Formula, Space group, System, Functional, Remark, Result
4H-silicon carbide, -, "diffusion of silicon-site arsenic via silicon vacancies, q=-2, unpaired electrons: 1", RPA+ on HSE06's orbitals, The program warned of gap_may_close and lost_moment; this method missed its lab check, migration barrier (within the (0 0 1) plane) 2.86 eV
LaYSe3, Pnma, "(101) surface, ending in La (out of LaSe2) over 2 Se (out of LaSe2) and Se, from the bulk band edges", r2SCAN+rVV10, -, ionization energy 4.60 eV
bixbyite indium oxide, -, sulfur at the oxygen position (SO), HSE06, -, net spin moment (charge +2) 0 μB; net spin moment (charge 0) 0 μB
akimotoite (magnesium metasilicate), -, interstitial hydrogen atom (H_i), r2SCAN with HSE06 band edges, -, transition level above valence band (+1/-1) 5.89 eV; transition level below conduction band (+1/-1) 2.25 eV
(001)-oriented tetragonal Ti2MoSn surface, P4/mmm, terminated by a half-occupied layer of Sn over Ti, r²SCAN, -, surface energy 1.63 J/m²
Sr5Zr3F22, P21212, "(001) surface, ending in Sr over Sr and 2 F, from the bulk band edges", HSE06, -, ionization energy 9.25 eV
orthorhombic lanthanum tantalate, -, "vacant lanthanum site (VLa), in the growth regime where the defect forms most readily", r2SCAN with HSE06 band edges, "further charges may be stable; The perfect crystal gains by a distortion that a defect or a carrier set off in the larger supercell, so it is probably unstable at 0 K, and these numbers are for the undistorted form", formation energy with Fermi level at valence band top (charge +3) 1.58 eV; formation energy with Fermi level at valence band top (charge +2) 2.03 eV; formation energy with Fermi level at valence band top (charge +1) 3.51 eV; formation energy with Fermi level at valence band top (charge 0) 5.24 eV; formation energy with Fermi level at valence band top (charge -1) 6.97 eV; formation energy with Fermi level at valence band top (charge -2) 7.83 eV
Y6MoO12, R-3, Y vacancy, HSE06, -, transition level above valence band (+2/+1) 1.19 eV; transition level below conduction band (+2/+1) 2.67 eV; transition level above valence band (+1/-3) 1.73 eV; transition level below conduction band (+1/-3) 2.12 eV
ZrS3, P21/m, "(001) surface, ending in 2 S over Zr", r2SCAN+rVV10, -, outer atoms move out from slab middle (S) 0.01 Å
triclinic Al2Si4O10(O2), P-1, "(001)-oriented surface, terminated by 2 O over O, from the bulk band edges", HSE06, -, ionization energy 8.51 eV
skutterudite cobalt triarsenide, Im-3, self-localized electron, r²SCAN, no self-trapped carrier was found, trapping energy 0.00 eV
2H-molybdenum disulfide, -, fluorine–vacancy complex (FS–VS), r²SCAN, F_S–v_S(+1) has its parts in two layers, binding energy (positive if they attract) (F_S(+1) + v_S(0) → F_S–v_S(+1)) 0.02 eV
orthorhombic CaP4O11, Cmce, "interstitial hydrogen atom (H_i), in the growth regime where the defect forms most readily", r2SCAN with HSE06 band edges, -, formation energy with Fermi level in mid gap 1.47 eV
(101)-oriented triclinic C28H22CuN8O6 surface, P-1, "terminated by H (out of CuH6O2) over H (out of H2O), CH (out of C2H3), CN (out of C2N), N, C2H (out of C3H2), a half-occupied layer of C, CH, a half-occupied layer of C, N, CH (out of C3H2), C2N, C (out of C2N), CH2 (out of C2H3), C, CO, HO (out of H2O), CuH5O2 (out of CuH6O2) and H2O, from the bulk band edges", HSE06, -, electron affinity 1.95 eV
(100)-oriented orthorhombic PZT 40/60 surface, Pmm2, "terminated by Pb5O5 over Zr2Ti3O10, from the bulk band edges", HSE06, -, ionization energy 5.31 eV
Ag2SiSe3, P21/c, "Ag vacancy, site 4e at 0.27 0.54 0.76, in the growth that favours it most", r2SCAN with HSE06 band edges, -, formation energy with Fermi level at valence band top (charge 0) 0.68 eV; formation energy with Fermi level at valence band top (charge -1) 0.81 eV
ilmenite-type magnesium titanate, -, promethium at the magnesium position (PmMg), r2SCAN with HSE06 band edges, further charges may be stable, emission width at 300 K (hole capture at charge 0) 0.67 eV
monoclinic barium bismuthate, C2/m, "vacant oxygen site (VO), Wyckoff site 8j, x = 0.04, y = 0.26, z = 0.3, optimal growth conditions for forming the defect", r2SCAN with HSE06 band edges, further charges may be stable, formation energy with Fermi level at valence band top (charge +2) -0.59 eV; formation energy with Fermi level at valence band top (charge +1) 0.08 eV; formation energy with Fermi level at valence band top (charge 0) 0.76 eV
Sr6Rh5O15, R32, "(21-31) surface, ending in Sr over SrO, half a plane of O, O, Rh, O (out of SrO), O, RhO (out of RhO2) and SrO, from the bulk band edges", HSE06, -, ionization energy 4.10 eV
(110)-oriented orthorhombic yttrium borate surface, Cmcm, terminated by O over B and Y2BO5, r²SCAN, -, empty surface states below conduction bottom 0.28 eV; tensile surface stress averaged over directions 0.6 N/m
orthorhombic cobalt diselenide, Pnnm, isolated Cu solute atom, r²SCAN, it replaces Co, heat of solution at saturation 0.33 eV; change of volume 5.6 Å³ per solute atom; solute moment -0.2 μB
monoclinic HZO, Pc, "aluminum–fluorine complex (AlHf–FO), ordered mixed crystal", r²SCAN, -, binding energy (positive if they attract) (Al_Hf(0) + F_O(+1) → Al_Hf–F_O(+1)) 0.19 eV; binding energy (positive if they attract) (Al_Hf(-1) + F_O(+1) → Al_Hf–F_O(0)) 0.55 eV; binding energy (positive if they attract) (Al_Hf(-1) + F_O(0) → Al_Hf–F_O(-1)) 0.41 eV; binding energy (positive if they attract) (Al_Hf(-1) + F_O(-1) → Al_Hf–F_O(-2)) 0.30 eV
(ScxGd1−x)2O3 (x = 0.125), Ia-3, substitutionally disordered alloy, HSE06, -, calculated band gap 5.19 eV
orthorhombic iridium(III) sulfide, Pbcn, self-trapped hole (STH), r²SCAN, no self-trapped carrier was found, trapping energy 0.00 eV
Hf3ZrO8, P1, interstitial Hf, r2SCAN with HSE06 band edges, further charges may be stable, emission width at 300 K (hole capture at charge +3) 0.70 eV
(100)-oriented orthorhombic Tb3NiSi2 surface, Pnma, terminated by Si over Tb, r²SCAN, -, work function 3.46 eV
hexagonal vanadium digermanide, P6222, isolated P solute atom, r²SCAN, it replaces Ge, heat of solution at saturation 0.96 eV; change of volume -2.8 Å³ per solute atom
tetragonal CuMg2GaS4, I-42m, vacant sulfur site (VS), r2SCAN with HSE06 band edges, -, unpaired electrons (charge +2) 0.00; unpaired electrons (charge 0) 0.00; unpaired electrons (charge -1) 1
(0001)-oriented hexagonal La3PdAg2In3 surface, P-62m, "terminated by La3Pd over Ag2In3 and, on the other side, terminated by Ag2In3 over La3Pd", r²SCAN, -, mean surface energy 1.14 J/m²; mean tensile surface stress averaged over directions 0.8 N/m
RhPSe, P213, "Cl on Se's site, in the growth that favours it most", r2SCAN with HSE06 band edges, further charges may be stable, formation energy with Fermi level at valence band top (charge +1) 0.39 eV; formation energy with Fermi level at valence band top (charge 0) 2.04 eV
monoclinic Tl2PbNb2O7, C2/m, -, r2SCAN+rVV10, -, energy above hull 1 meV/atom; cohesive energy 5.63 eV/atom; density 8.44 g/cm³; formation energy with spin-orbit coupling -2.126 eV/atom
ZrMn4Al8, I4/mmm, "(110) surface, ending in 2 Al over 2 Al and ZrMn2", r²SCAN, -, work function 4.46 eV